| crystal | system | theory | remark | result |
|---|---|---|---|---|
| complex of Cl with a Si dangling bond (three Si neighbors) in the vicinity of the Si(001)/Si2N2O interface | 1.0 Å into the Si from interface 2 | r²SCAN | one site in one model; the site was built around H, so may be tight; a lower structure may be missing; not checked against measurements | passivation reaction energy referenced to molecular Cl2 (EF at Si mid-gap, negative = exothermic) -1.39 eV; passivation energy with HCl, releasing 1/2 H2 (negative if exothermic, Fermi level at Si midgap) -0.42 eV |
| an As dangling bond (backed by two Ga and one In) with added Cl near the interface of Al2O3 on In0.5Ga0.5As(110) | 0.6 Å into the In0.5Ga0.5As from interface 1, the upper (110) face of In0.5Ga0.5As against Al2O3 | HSE | one site in one model; the defect moves or rebonds away from this site; the site was built around H, so may be tight; a lower structure may be missing; the passivant doesn't stay bonded at the defect; not checked against measurements | passivation energy referenced to molecular Cl2 (negative = exothermic, EF at mid-gap of In0.5Ga0.5As) -0.83 eV; energy of passivation by HCl with release of 1/2 H2 (exothermic if negative), Fermi level at mid-gap of In0.5Ga0.5As 0.15 eV |
| (Si2O)≡Si• + Cl near the interface of HfO2/SiO2 on Si(001) | 0.5 Å into the Si from interface 4, the lower (001) face of Si against SiO2 | r²SCAN | one site in one model; the site was built around H, so may be tight; a lower structure may be missing; not checked against measurements | passivation reaction energy referenced to molecular Cl2 (EF at Si mid-gap, negative = exothermic) -3.18 eV; passivation energy with HCl, releasing 1/2 H2 (negative if exothermic, Fermi level at Si midgap) -2.21 eV |
| regular Si-Si bond near the interface of SiO2 on Si(001) after nitridation of the SiO2, with 2 Cl atoms added | 1.2 Å into the Si from interface 1 | HISS | one site in one model; the defect moves or rebonds away from this site; not checked against measurements | passivation reaction energy referenced to molecular Cl2 (EF at Si mid-gap, negative = exothermic) -0.85 eV; passivation reaction energy (negative if exothermic) from 2 HCl, releasing H2 (Fermi level at mid-gap of Si) 1.19 eV |